First-principles data

HfSiO4 (I41/amd), boron–nitrogen complex (B_Si–N_O), charge +3, spin 1/2, about C1 symmetry, nucleus: N with 1 O at 1.17 Å, part of the defect and with the most spin
functional: DFT-HSE06
smallest-magnitude principal value of the ¹⁴N hyperfine tensor: -19.2 MHz
¹⁴N principal hyperfine coupling constant (middle by magnitude): -23.7 MHz
largest-magnitude principal value of the ¹⁴N hyperfine tensor: 106 MHz
core contribution to A_iso(¹⁴N): -43.3 MHz

h-BN, beryllium–carbon complex (Be_B–C_B), at the measured lattice, charge -1, spin 1/2, about Cs symmetry, nucleus: N with 1 C at 1.42 Å and 2 B at 1.44 to 1.48 Å, 1.42 Å from the atom with the most spin
functional: DFT-HSE06
smallest-magnitude principal value of the ¹⁴N hyperfine tensor: -6.91 MHz
¹⁴N principal hyperfine coupling constant (middle by magnitude): -8.47 MHz
largest-magnitude principal value of the ¹⁴N hyperfine tensor: -8.68 MHz
core contribution to A_iso(¹⁴N): 0.76 MHz

GaN, arsenic–lithium complex (As_N–Li_Ga), charge -1, spin 1/2, about C3v symmetry, nucleus: N with 3 Ga at 1.89 to 1.90 Å and 1 Li at 1.96 Å, 3.05 Å from the atom with the most spin, mean of 3 alike
functional: DFT-HSE06
smallest-magnitude principal value of the ¹⁴N hyperfine tensor: 9.61 MHz
¹⁴N principal hyperfine coupling constant (middle by magnitude): 9.65 MHz
largest-magnitude principal value of the ¹⁴N hyperfine tensor: 23.0 MHz
core contribution to A_iso(¹⁴N): -4.32 MHz

wurtzite AlN (P63mc), Li on Al's site, charge +1, spin 3/2, about C3v symmetry, nucleus: N with 4 Al at 1.87 to 1.94 Å, 3.13 Å from the atom with the most spin
functional: DFT-HSE06
smallest-magnitude principal value of the ¹⁴N hyperfine tensor: 0.24 MHz
¹⁴N principal hyperfine coupling constant (middle by magnitude): 0.24 MHz
largest-magnitude principal value of the ¹⁴N hyperfine tensor: 1.01 MHz
core contribution to A_iso(¹⁴N): -0.48 MHz

sinoite (Si2N2O), fluorine–phosphorus complex (F_O–P_Si), charge -1, spin 1/2, about C1 symmetry, nucleus: N with 2 Si at 1.66 to 1.67 Å and 1 P at 2.13 Å, 2.13 Å from the atom with the most spin
functional: DFT-HSE06
remark: this charge is never the stable one
smallest-magnitude principal value of the ¹⁴N hyperfine tensor: 56.3 MHz
¹⁴N principal hyperfine coupling constant (middle by magnitude): 56.6 MHz
largest-magnitude principal value of the ¹⁴N hyperfine tensor: 72.8 MHz
core contribution to A_iso(¹⁴N): -4.48 MHz

anatase TiO2 (I41/amd), nitrogen–yttrium complex (N_O–Y_Ti), charge -1, spin 1/2, about C2v symmetry, nucleus: N with 2 Ti at 1.97 Å and 1 Y at 2.34 Å, part of the defect and with the most spin
functional: DFT-HSE06
remark: this charge is never the stable one
smallest-magnitude principal value of the ¹⁴N hyperfine tensor: -16.2 MHz
¹⁴N principal hyperfine coupling constant (middle by magnitude): -18.0 MHz
largest-magnitude principal value of the ¹⁴N hyperfine tensor: 92.1 MHz
core contribution to A_iso(¹⁴N): -39.0 MHz

monoclinic HfO2 (P21/c), Nb on Hf's site next to interstitial N, charge +1, spin 1/2, about C1 symmetry, nucleus: N with 1 O at 1.33 Å, 1 Nb at 2.09 Å and 2 Hf at 2.21 to 2.46 Å, part of the defect and with the most spin
functional: DFT-HSE06
remark: this charge is never the stable one
smallest-magnitude principal value of the ¹⁴N hyperfine tensor: -9.88 MHz
¹⁴N principal hyperfine coupling constant (middle by magnitude): -13.5 MHz
largest-magnitude principal value of the ¹⁴N hyperfine tensor: 76.9 MHz
core contribution to A_iso(¹⁴N): -29.9 MHz

β-Ga2O3 (C2/m), N on O's site next to Zn on Ga's site, charge +3, spin 1/2, on the Ga site with 4 O at a mean 1.84 Å and the O site with 3 Ga at a mean 1.91 Å, about Cs symmetry, nucleus: N with 2 O at 1.36 Å, part of the defect and with the most spin
functional: DFT-HSE06
smallest-magnitude principal value of the ¹⁴N hyperfine tensor: -0.37 MHz
¹⁴N principal hyperfine coupling constant (middle by magnitude): -2.07 MHz
largest-magnitude principal value of the ¹⁴N hyperfine tensor: 120 MHz
core contribution to A_iso(¹⁴N): -40.0 MHz

beta-Si3N4 (P63/m), Ir on Si's site, charge -2, spin 1/2, about C1 symmetry, nucleus: N with 3 Si at 1.73 to 1.78 Å, 3.09 Å from the atom with the most spin
functional: DFT-HSE06
remark: the ground state is unsure
smallest-magnitude principal value of the ¹⁴N hyperfine tensor: 11.9 MHz
¹⁴N principal hyperfine coupling constant (middle by magnitude): 12.0 MHz
largest-magnitude principal value of the ¹⁴N hyperfine tensor: 18.7 MHz
core contribution to A_iso(¹⁴N): -1.88 MHz

monoclinic ZrO2, nitrogen–nitrogen complex (N_O–N_O), charge +2, spin 1, on the O site with 3 Zr at a mean 2.09 Å and the O site with 3 Zr at a mean 2.09 Å, about C1 symmetry, nucleus: N with 1 N at 1.26 Å and 2 Zr at 2.23 to 2.28 Å, part of the defect and with the most spin
functional: DFT-HSE06
remark: the ground state is unsure
smallest-magnitude principal value of the ¹⁴N hyperfine tensor: -9.68 MHz
¹⁴N principal hyperfine coupling constant (middle by magnitude): 14.1 MHz
largest-magnitude principal value of the ¹⁴N hyperfine tensor: 33.8 MHz
core contribution to A_iso(¹⁴N): -21.6 MHz